DFT results

PET-OMat-S (machine-learned potential) run on NaZr2AsTe2 [R-3m] finished: lowest optical phonon at the zone centre (negative if imaginary) = 75.31 cm⁻¹
r2SCAN run on Ni5PdCo [R3m] finished: lowest optical phonon at the zone centre (negative if imaginary) = 58.62 cm⁻¹
PBEsol run on Ga5N2PAs2 [R3m] finished: lowest optical phonon at the zone centre (negative if imaginary) = 45.58 cm⁻¹
MACE-MPA-0 (machine-learned potential) run on HfFe2PbO6 [Pmn2_1] (remark: not the ground state) finished: lowest optical phonon at the zone centre (negative if imaginary) = 66.09 cm⁻¹
PBEsol run on Co2CuAl2 [I4/mmm] finished: lowest optical phonon at the zone centre (negative if imaginary) = 136.0 cm⁻¹
MEAM (force field) run on Ni6Pd [R-3m] finished: lowest optical phonon at the zone centre (negative if imaginary) = 60.37 cm⁻¹
PET-MAD-S 1.6 (machine-learned potential) run on Al2InZr [I-4m2] finished: lowest optical phonon at the zone centre (negative if imaginary) = 139.8 cm⁻¹
MACE-MPA-0 (machine-learned potential) run on CsNaCd2Sb2 [P-3m1] finished: lowest optical phonon at the zone centre (negative if imaginary) = 39.30 cm⁻¹
PBEsol run on Ga2InTe4 [I-42m] finished: lowest optical phonon at the zone centre (negative if imaginary) = 18.24 cm⁻¹
PET-OMAD-S (machine-learned potential) run on Zn6Ir3Mg2 [C2/m] finished: lowest optical phonon at the zone centre (negative if imaginary) = 53.39 cm⁻¹
PBEsol run on InTlF3 [C2/m] finished: lowest optical phonon at the zone centre (negative if imaginary) = 38.47 cm⁻¹
EAM (force field) run on CuPt5W4 [P4/mmm] finished: lowest optical phonon at the zone centre (negative if imaginary) = 25.48 cm⁻¹
PET-OMat-S (machine-learned potential) run on SnNi2La2 [P4/mbm] finished: lowest optical phonon at the zone centre (negative if imaginary) = 36.10 cm⁻¹
PET-OMat-S (machine-learned potential) run on Sc3In2Te6 [C2/m] finished: lowest optical phonon at the zone centre (negative if imaginary) = 50.30 cm⁻¹
rVV10 run on Te2SeO7 [Pmn2_1] finished: lowest optical phonon at the zone centre (negative if imaginary) = 52.13 cm⁻¹
MEAM (force field) run on TiPt5 [Cmmm] finished: lowest optical phonon at the zone centre (negative if imaginary) = 104.9 cm⁻¹
PET-OMat-S (machine-learned potential) run on Sn3Pd2RhY2La [Amm2] finished: lowest optical phonon at the zone centre (negative if imaginary) = 87.33 cm⁻¹
PET-OMAD-S (machine-learned potential) run on GaAg2BaGe [P4/nmm] finished: lowest optical phonon at the zone centre (negative if imaginary) = 41.19 cm⁻¹
PET-MAD-S 1.6 (machine-learned potential) run on ZnPdTi2 [I4/mmm] finished: lowest optical phonon at the zone centre (negative if imaginary) = 138.9 cm⁻¹
MACE-MPA-0 (machine-learned potential) run on PtIrLa3 [C2/m] finished: lowest optical phonon at the zone centre (negative if imaginary) = 35.60 cm⁻¹
PBEsol run on BiPb2ScO6 [P2_1/c] finished: lowest optical phonon at the zone centre (negative if imaginary) = 31.25 cm⁻¹
MACE-MPA-0 (machine-learned potential) run on ZnAuCa4 [P4/mmm] finished: lowest optical phonon at the zone centre (negative if imaginary) = 40.45 cm⁻¹
SevenNet-l3i5 (machine-learned potential) run on AuLaAs [P6_3/mmc] (remark: doubtful: it relaxed to a cell whose proportions differ from the given one's by over 8%) finished: lowest optical phonon at the zone centre (negative if imaginary) = -46.73 cm⁻¹
MACE-MPA-0 (machine-learned potential) run on CoFeMn2 [I4/mmm] finished: lowest optical phonon at the zone centre (negative if imaginary) = 138.1 cm⁻¹